{"compound": "MgAg2GeS4", "space_group": "I-4, No. 82", "system": "N incorporated on the S sublattice (N(S)), in the growth that favours it most", "method": "r2SCAN with HSE06 band edges", "energy of defect formation with the Fermi level at the gap centre [eV]": 2.90}
{"compound": "(10-1) Magnéli phase V5O9 surface", "system": "top layer O, then O, O, O, 2 V and O", "method": "r²SCAN", "surface relaxation Δz of the outer O atoms (relative to the slab center, outward positive) [angstrom]": 0.00}
{"compound": "CuTb3SiSe7", "space_group": "P6_3, No. 173", "system": "Co incorporated on the Cu sublattice (Co(Cu)), in the growth that favours it most", "method": "r2SCAN with HSE06 band edges", "energy of defect formation with the Fermi level at the gap centre [eV]": 0.57}
{"compound": "m-hafnium oxide", "system": "Ca–F defect pair (Ca(Hf)–F(i))", "method": "HSE", "remark": "Ca_Hf–F_i can rearrange into a lower defect; shallow levels aren't counted", "minimum stable charge [e]": -3}
{"compound": "CaAgP", "space_group": "P-62m", "system": "(10-10) surface, ending in half a plane of CaAgP over Ag", "method": "r²SCAN", "surface energy per unit area [J m⁻²]": 1.0}
{"compound": "(001) strontium pyroantimonate weberite surface", "system": "top layer a half-occupied layer of O, then a half-occupied layer of Sr2Sb2, a half-occupied layer of O and O, from the bulk band edges", "method": "r²SCAN", "E_vac − E_VBM [eV]": 6.4}
{"compound": "Gd2MoO6", "space_group": "C2/c", "system": "(110) surface, ending in O over O, O, Mo, 2 O, Gd and O, from the bulk band edges", "method": "HSE", "EA [eV]": 5.2}
{"compound": "PdBaTe", "space_group": "I4_1md, No. 109", "system": "Sb incorporated on the Te sublattice (Sb(Te)), in the growth that favours it most", "method": "r2SCAN+rVV10 with HSE06 band edges", "remark": "further charges may be stable", "defect formation energy at the valence band maximum (q = -1) [eV]": 1.55}